First-principles data

According to DFT (LDA), Lu_Ti in TiO2-II (space group No. 60) (1 in 16) (remark: doubtful) has a total spin moment per cell of 0.258 Bohr magnetons and a largest local spin magnetic moment μ_spin of 0.014 Bohr magnetons.
At the DFT-PBEsol level, neutral H_i in GeSi11 (space group No. 146) (48-atom cell) (remark: doubtful) shows a total spin moment per cell of 0.197 Bohr magnetons and a largest local spin magnetic moment μ_spin of 0.008 Bohr magnetons.
At the DFT-HSE06 level, neutral V_O (site 5 of 6) in CuZn2WO6 (space group No. 1) (30-atom cell) shows a total spin moment per cell of 1 Bohr magnetons and a largest local spin magnetic moment μ_spin of 0.751 Bohr magnetons.
According to DFT-r2SCAN, neutral F_i in CsHgAlF6 (space group No. 149) (27-atom cell) has a total spin moment per cell of 1 Bohr magnetons and a largest local spin magnetic moment μ_spin of 0.380 Bohr magnetons.
At the DFT-r2SCAN level, a vanadium substitutional on Hg in HgTe (space group No. 154) (1 in 12) shows a total spin moment per cell of 3 Bohr magnetons and a largest local spin magnetic moment μ_spin of 2.698 Bohr magnetons.
According to rVV10, a neutral Zn vacancy in SrZnC2N4 (space group P21/m) (32-atom cell) (remark: doubtful: the moment doesn't fit the electron count, so bands are partly filled on this k-mesh) has a total spin moment per cell of 1.544 Bohr magnetons and a largest local spin magnetic moment μ_spin of 0.190 Bohr magnetons.
At the DFT (LDA) level, Nb_W in WVO4 (space group No. 113) (12.5% Nb) (remark: doubtful: the cells may be in different spin or electronic states, so their differences needn't come from the stated change) shows a total spin moment per cell of 17.66 Bohr magnetons.
At the DFT-r2SCAN level, Bi_Si in Na2CdSiSe4 (space group No. 82) (1 in 4) shows a total spin moment per cell of 0.999 Bohr magnetons and a largest local spin magnetic moment μ_spin of 0.139 Bohr magnetons.